In experiments on undoped CdSe (P63mc), the band gap is 1.7 eV (300 K). We ran HSE06 on Sn substituting for Se in wurtzite CdSe in P63mc (1 in 18) and found that its calculated widest gap near the Fermi level is 0.346 eV, its net spin moment of the cell is 2.003 μB and its largest spin moment on one atom is 0.531 μB.

We ran HISS on a (112̄0)-oriented CuLi₃Cl₄ surface in R3m (film thickness 3.8 Å) and found that its calculated smallest direct gap is 5.737 eV.

We ran HISS on Mn₂ZnTe₄ in I4₁/amd and found that its largest spin moment on one atom is 4.502 μB.

When a (101̄1)-oriented La₂Sr surface in P3̄m1 (film thickness 9.3 Å) is calculated with PBEsol, the surface energy is 0.67 J/m2.